First-principles data

r²SCAN run on TiLi2Sr2Se5 (C2/m, no. 12) (remark: doubtful) finished: electron effective mass m* = 0.67 m₀
r²SCAN run on Cd6MgSe5Te2 (R3m, no. 160) finished: volume = 30.4 Å³ per atom
rev-vdW-DF2 run on Ga2Rh3Mn (P-3m1, no. 164), ↑↓↑↓ spin order finished: net magnetic moment μ = 0.00 Bohr magnetons per atom
LDA run on C10H4Bi2S2 (P21/c, no. 14) finished: DOS near EF (about ±0.4 eV) = 0.096 states/eV per atom
PBEsol run on TiCdCs2O4 (I-4, no. 82) (remark: doubtful) finished: directional harmonic mean hole mass ⟨1/mh*⟩⁻¹ = 2.536 m₀
PBEsol run on AlIrZrMg (F-43m, no. 216) finished: min. optical phonon freq. at Γ (imag. as negative) = 150.9 cm-1, mean clamped-ion dielectric constant = 19.24, zero-frequency electronic refractive index (directional average) = 4.387, birefringence Δn (ne − no) = 0.000
PBEsol run on In2Co2Pd3 (C2/m, no. 12) finished: DOS near EF (about ±0.2 eV) = 0.875 states/eV per atom, spin polarization P close to the Fermi level = -51.35 %, maximum site-projected spin moment = 1.540 Bohr magnetons
HISS run on C4H16Cl4FeN2 (P21/c, no. 14), at 2 GPa finished: maximum site-projected spin moment = 3.583 Bohr magnetons